First-principles data

We ran DFT (PBE) on tetragonal SrPbSn₂O₆ (strontium lead tin oxide) (space group P4/mmm, #123) and found that its me* is 0.24 mₑ.

When rhombohedral ordered InGa₀.₅Al₀.₅O₃ (space group R3, #146) (+3% [0001] uniaxial strain, lateral dimensions fixed) is calculated with DFT (PBE), the me* is 0.20 mₑ.

When Al4PAs3 (space group Pmm2) (+2.25% biaxial strain in the (001) plane) is calculated with DFT (PBEsol), the me* is 0.34 mₑ.

When Ba3ZrHf2O9 (space group P4/mmm) is calculated with r2SCAN meta-GGA, the me* is 0.55 mₑ.

We ran PBE+D3(BJ) on monoclinic AlCl₃ (aluminum chloride) (space group C2/m, #12) (under 4 GPa pressure) and found that its me* is 0.77 mₑ.

We ran PBE+D3 on trigonal Ag₂SnF₆ (silver tin fluoride) (space group P3̄1m, #162) and found that its me* is 0.47 mₑ.

We ran PBE+D3(BJ) on AlBNAs (space group P-6m2) and found that its me* is 0.25 mₑ.

We ran GLLB-SC on AuScSn2O6 (space group Pmm2) and found that its me* is 0.33 mₑ.

We ran PBE+D3(BJ) on monoclinic Mg₂ZnCl₆ (magnesium zinc chloride) (space group C2/m, #12) and found that its me* is 0.54 mₑ.

When MgSn3O4 (space group P4mm) (at 1.5 GPa) is calculated with rev-vdW-DF2, the me* is 0.42 mₑ.

When CuGaSiO4 (space group Cc) (+3% biaxial strain in the (001) plane, other dimensions held) is calculated with optB88-vdW, the me* is 1.54 mₑ.

We ran rev-vdW-DF2 on orthorhombic ordered Sn₀.₅Ge₀.₅Se (space group Pmc2₁, #26) (+2% [100] uniaxial strain, lateral dimensions fixed) and found that its me* is 0.34 mₑ.

When CdSnO2 (space group P21/m) is calculated with PBE+D3(BJ), the me* is 0.42 mₑ.

We ran DFT (PBEsol) on LaTiNO2 (space group Pmma) and found that its me* is 0.53 mₑ.

When tetragonal Ba₂HfPbO₆ (barium hafnium lead oxide) (space group P4/mmm, #123) is calculated with r2SCAN meta-GGA, the me* is 0.21 mₑ.

When zinc-blende InP (space group F-43m) (+1% biaxial strain in the (001) plane) is calculated with DFT (PBE), the me* is 0.03 mₑ. Experiment gives unstrained InP (F-43m) an electron mass of 0.077 m_e (at Γ).

We ran BLYP on cubic Cs₂SnF₆ (cesium tin fluoride) (space group Fm3̄m, #225) and found that its me* is 0.73 mₑ.

We ran PBE+D3(BJ) on trigonal ordered In₀.₂₅Ga₀.₇₅Se₀.₆₂₅S₀.₃₇₅ (space group P3m1, #156) ([112̄0] axis strained uniaxially by +1.6%) and found that its me* is 0.12 mₑ.

When rhombohedral GaP (gallium phosphide) (space group R3̄m, #166) (under 12 GPa pressure) is calculated with revPBE+D3(BJ), the me* is 0.27 mₑ. When GaP (zincblende, F-43m) at ambient pressure is measured, the electron mass is 0.35 m_e (X minimum).

We ran DFT (PBE) on orthorhombic TiSiO₄ (space group Cmmm, #65) and found that its me* is 0.84 mₑ.

When trigonal Ge₃ZrSn₂O₉ (space group P3̄m1, #164) is calculated with AM05, the me* is 0.47 mₑ.

When MgZnAl4O8 (space group F-43m) is calculated with DFT-LDA, the me* is 0.36 mₑ.

We ran DFT (PBEsol) on orthorhombic Cs₂SnBr₃I₃ (space group Fmm2, #42) (under +3% shear between [001] and [010]) (remark: doubtful: the gap is so narrow that the bands may be inverted) and found that its me* is 0.23 mₑ.

When orthorhombic ordered Na₀.₂₅Rb₀.₇₅H (space group Pmmm, #47) (+1% [010] uniaxial strain, lateral dimensions fixed) is calculated with DFT (PBE), the me* is 0.49 mₑ.

We ran PBE+rVV10L on rhombohedral ordered Cd₀.₅Zn₀.₅Te (space group R3m, #160) ((0001) in-plane biaxial strain of -1%) and found that its me* is 0.06 mₑ.

When tetragonal KNaMgF₄ (potassium sodium magnesium fluoride) (space group I4mm, #107) is calculated with DFT (PBEsol), the me* is 0.57 mₑ.

We ran DFT (PBE) on orthorhombic YGa₂N₃ (yttrium gallium nitride) (space group Cmcm, #63) and found that its me* is 0.15 mₑ.

When MgLaLuS4 (space group I4mm) is calculated with vdW-DF-C09, the me* is 0.68 mₑ.

When trigonal ordered Sc₀.₅Ga₀.₅N (space group P3m1, #156) ((112̄0) in-plane biaxial strain of +2%) is calculated with GLLB-SC, the me* is 0.23 mₑ.

We ran GLLB-SC on beta-TaNO and found that its me* is 1.01 mₑ.

When trigonal ScAl₃O₆ (scandium aluminum oxide) (space group P3̄m1, #164) (under 12 GPa pressure) is calculated with TPSS, the me* is 1.80 mₑ.

We ran DFT-LDA on monoclinic ordered In₀.₂₅Ga₀.₅Al₀.₂₅As (space group Cm, #8) ([001] axis strained uniaxially by +1.5%) and found that its me* is 0.03 mₑ.